Computed values

We ran r2SCAN+U on orthorhombic Cl2Mn2O (#70) and found that its electron effective mass along the a axis is 0.36 m0, its electron effective mass along the c axis is 0.47 m0 and its electron mass parallel to the b-axis is 0.58 m0.
When Rb3ScSi2O7 (P63/mmc) is calculated with DFT-r2SCAN, the electron effective mass in the ab plane is 0.72 m0 and the electron effective mass along the c axis is 0.57 m0.
When BaSn2O3 (Pca21) is calculated with r2SCAN+rVV10, the electron effective mass along the c axis is 0.32 m0, the electron effective mass along the a axis is 1.8 m0 and the electron mass parallel to the b-axis is 5.7 m0.
We ran DFT-r2SCAN on rhombohedral copper iron sulfide CuFe2S4 (#160) and found that its electron effective mass in the ab plane is 2.5 m0 and its electron effective mass along the c axis is 3.0 m0.